{"formula": "a free-standing (010) film of 8 cation layers cut from polar orthorhombic (Pca21) Hf0.5Zr0.5O2", "case": "polar axis c, Hf and Zr in alternate planes, with 2 H2O taken up on each face per 27 Å² cell", "xc": "one-shot HSE06 on r2SCAN+rVV10 orbitals and geometries", "remark": "not checked against measurements; sensitive to the arrangement of H; the k-mesh can miss a band edge", "bulk-referenced electron affinity (average of the two surfaces) [eV]": 2.16}
{"formula": "isolated slab with 6 metal-atom layers built from bulk ferroelectric Pca21 HfO₂ in the (001) orientation", "case": "polar axis c, 1×2 cell, with 2 × (OH⁻ added on the positive face and H⁺ added on the negative face), doped with 1 Ta for Hf and 1 N for O per 52 Å² cell, dopants in the outermost cation layer at the polarization's negative face", "xc": "r2SCAN+rVV10", "remark": "not checked against measurements; sensitive to the arrangement of H; the k-mesh can miss a band edge", "electron affinity of the positive polar surface [eV]": 2.65}
{"formula": "isolated (101̄0)-oriented La₂O₃ film with 5 cation layers, taken from the hexagonal P-3m1 structure", "case": "indexed on a 3.9 × 3.9 × 6.1 Å cell, bare", "xc": "HSE06 on r2SCAN+rVV10 geometries", "remark": "not checked against measurements; the k-mesh can miss a band edge", "electron affinity (E_vac − bulk EC), higher-E_vac face [eV]": 0.97, "electron affinity (EA) based on the bulk conduction band edge, on the side where the vacuum level is lower [eV]": 0.94}
{"formula": "isolated slab with 5 metal-atom layers built from bulk ferroelectric Pca21 HfO₂ in the (111) orientation", "case": "polar axis c, 1×2 cell, with 1 × (O²⁻ added on the positive face and O²⁻ taken off on the negative face) per 90 Å² cell", "xc": "one-shot HSE06 on r2SCAN+rVV10 orbitals and geometries", "remark": "not checked against measurements; the k-mesh can miss a band edge", "electron affinity of the positive polar surface [eV]": 2.38, "P− surface electron affinity [eV]": 1.97}
{"formula": "isolated slab of 9 cation layers cleaved from bulk α-Ga₂O₃ (corundum, R3̄c) along the (101̄0) plane", "case": "indexed on a 5.0 × 5.0 × 13.4 Å cell, bare", "xc": "r2SCAN+rVV10", "remark": "not checked against measurements; the k-mesh can miss a band edge", "bulk-referenced electron affinity (average of the two surfaces) [eV]": 4.33}
{"formula": "unsupported (110) slab of rutile TiO₂ (space group P42/mnm) containing 6 cation layers", "case": "2×1 cell, bare, doped with 2 N for O and 1 O vacancy per 38 Å² cell, dopants in the second cation layer", "xc": "one-shot HSE06 on r2SCAN+rVV10 orbitals and geometries", "remark": "not checked against measurements; one-shot gaps come out too wide in this compound; the k-mesh can miss a band edge", "electron affinity Eea of the film face nearer the dopant atoms [eV]": 3.80, "E_vac − E_CBM at the far surface [eV]": 4.82, "calculated band-gap energy (counting any surface states) [eV]": 3.30}
{"formula": "freestanding Al₂O₃ thin film with (010) surfaces and 9 cation layers derived from the bulk θ structure (C2/m)", "case": "indexed on a 11.8 × 2.9 × 5.6 Å cell, bare", "xc": "one-shot HSE06 on r2SCAN+rVV10 orbitals and geometries", "remark": "not checked against measurements; the k-mesh can miss a band edge", "bulk-referenced electron affinity (average of the two surfaces) [eV]": 2.78}
{"formula": "isolated slab with 8 metal-atom layers built from bulk ferroelectric Pca21 ZrO₂ in the (011) orientation", "case": "polar axis c, with 3 H2O taken up on each face and 1 × (H⁺ taken off on the positive face and H⁺ added on the negative face) per 38 Å² cell", "xc": "r2SCAN+rVV10", "remark": "not checked against measurements; some molecules are loosely bound and turn easily; sensitive to the arrangement of H; the k-mesh can miss a band edge", "electron affinity of the positive polar surface [eV]": 1.58}
{"formula": "a free-standing (100) film of 8 cation layers cut from rock salt (Fm-3m) ZnO", "case": "2×2 cell, with 2 H2O taken up on each face per 36 Å² cell", "xc": "r2SCAN+rVV10", "remark": "not checked against measurements; sensitive to the arrangement of H; the k-mesh can miss a band edge", "bulk-referenced electron affinity (average of the two surfaces) [eV]": 3.62}
{"formula": "a free-standing (100) film of 6 cation layers cut from body-centred tetragonal (P42/mnm) AlN", "case": "indexed on a 5.3 × 5.3 × 3.1 Å cell, 2×1 cell, with 2 H2O taken up on each face per 33 Å² cell", "xc": "one-shot HSE06 on r2SCAN+rVV10 orbitals and geometries", "remark": "not checked against measurements; sensitive to the arrangement of H; the k-mesh can miss a band edge", "bulk-referenced electron affinity (average of the two surfaces) [eV]": 1.96}